First-principles data

crystal, space group, system, theory, remark, result
MnPd3Al4, "P4/mmm, no. 123", -, DFT (PBEsol), -, calculated bandgap 0.00 eV
Co4Pd3, P3m1, -, MACE-MPA-0 (machine-learned potential), -, E_f 0.09 eV atom⁻¹
tetragonal Nb4N3, -, "Y at the Nb position (5-fold site), 1 out of 20", PBEsol+DMFT, -, largest lasting magnetic moment of any d shell in the paramagnetic regime 0.094 μ_B; instantaneous d-shell moment (maximum over sites) 1.637 μ_B
Cs2LiCrBr6, "P-3m1, no. 164", -, HSE06 hybrid DFT, -, maximum local spin moment 2.968 μ_B
Fr4TlBr5, "I4, no. 79", "(100)-oriented surface, 11.3 Å thin film", r2SCAN meta-GGA, -, mean NN distance 3.409 Å; film thickness (nucleus to nucleus) 10.42 Å; minimum nearest-neighbour distance 3.008 Å
orthorhombic molybdenum(VI) oxide, -, "Re at the Mo position, 25% Re substitution", TASK, -, calculated electronic gap between occupied and empty levels 0.000 eV
ordered Mg0.4Cd0.6S0.2Te0.8, "R3m, no. 160", -, PET-MAD-S 1.6 (machine-learned potential), -, mean atomic volume 32.3 Å³ per atom
Hf5MoN6, "P-62m, no. 189", "(10-10)-oriented surface, 9.2 Å thin film", r²SCAN+SOC, -, calculated bandgap 0.00 eV
ZrInAl2, "I-4m2, no. 119", -, HSE06 hybrid DFT, doubtful: it includes the strain energy of another functional's geometry, E_f -0.43 eV atom⁻¹
BaCaZn, "P4/nmm, no. 129", "(110)-oriented surface, 5.4 Å thin film", DFT (PBEsol), -, DOS near EF (about ±0.2 eV) 1.095 states/eV per atom
B8N3P4As, "Pmm2, no. 25", -, DFT-LDA, doubtful: it includes the strain energy of another functional's geometry, E_f -0.35 eV atom⁻¹
Pt2Si3, "P63/mmc, no. 194", "Pb at the Pt position, 1 out of 12", HSE06 hybrid DFT, -, substitution energy 4.47 eV
Ga2Al2NP3, "R3m, no. 160", -, r²SCAN+D4, -, calculated largest energy gap near the Fermi level 0.437 eV; calculated electronic gap between occupied and empty levels 0.437 eV
La2Ni4AlP3, "P-4m2, no. 115", -, r²SCAN+rVV10+SOC, -, DOS near EF (about ±0.4 eV) 0.534 states/eV per atom
Hf6CuTe2, "P-62m, no. 189", -, DFT (PBEsol), -, E_f -0.42 eV atom⁻¹
BaScAgS2Se, "Cmcm, no. 63", -, MACE-MPA-0 (machine-learned potential), -, frequency of the lowest Γ-point optical mode (negative values denote imaginary frequencies) 27.51 cm⁻¹
U3ReO12, "Im-3m, no. 229", -, HISS, -, net spin moment 0.06 μB per atom
Ta2Nb3CN4, P-6m2, "Zr substituting for Nb (site 2 of 2), 1 in 12", mBEEF, -, DOS near EF (about ±0.4 eV) 0.348 states/eV per atom
SrMgCu2Ga2, P-3m1, -, HSE12, -, DOS near EF (about ±0.2 eV) 0.303 states/eV per atom
CoPt2, "I4/mmm, no. 139", "Ni at the Pt position, 1 out of 18", DFT (PBEsol), -, substitution energy 0.13 eV
ordered InGaS0.5Te2.5, "Cm, no. 8", -, PET-OMat-S (machine-learned potential), without LO-TO splitting, highest Γ-point phonon frequency 267 cm⁻¹
ordered Zn0.5Cd0.5Sn0.5Ge0.5As2, "P1, no. 1", -, r2SCAN meta-GGA, -, mixing enthalpy with respect to P1 ZnCdGe2As4 and P1 ZnCdSn2As4 6.996 meV atom⁻¹
LaFI2, -, "Y at the La position in a sheet, 1 out of 9", r²SCAN+rVV10, -, substitution energy 0.67 eV
ordered Mg0.375Cd0.25Zn0.375O, "Cm, no. 8", "Cl at the O position (site 4 of 8), 1 out of 16", MACE-MPA-0 (machine-learned potential), -, substitution energy 2.61 eV
ordered GaP0.5Sb0.5, "I-42d, no. 122", "(110)-oriented surface, 16.3 Å thin film", r2SCAN meta-GGA, -, CBM depth below vacuum 4.03 eV
HfNb4N5, "I4/m, no. 87", -, r²SCAN+SOC, -, calculated bandgap 0.00 eV
YWN3, "Ama2, no. 40", -, DFT (PBEsol), -, calculated min. direct gap 1.621 eV
RbLiTeCl6, "P312, no. 149", "neutral Kr interstitial, vs. pure elements, 27 atoms/cell", r2SCAN meta-GGA, -, formation enthalpy 0.42 eV
Ba2Pt6GaAs, "R-3m, no. 166", "(11-20)-oriented surface, 6.7 Å thin film", DFT (PBEsol), -, electron work function 4.42 eV
In7N2P3As2, "Cm, no. 8", -, DFT (PBEsol), -, K0 74 GPa
Zn2BiSbO6, "R-3, no. 148", "neutral antisite Zn on the Sb sublattice, cell size N_atoms = 40", r²SCAN+D3(BJ)-ATM, -, calculated largest energy gap near the Fermi level 2.024 eV; calculated electronic gap between occupied and empty levels 0.000 eV
IrCu2Al9, "P4/mmm, no. 123", "neutral Cu vacancy, cell size N_atoms = 48", r2SCAN meta-GGA, -, average outward displacement of the defect's nearest neighbors 0.005 Å; largest displacement magnitude among host-lattice atoms 0.060 Å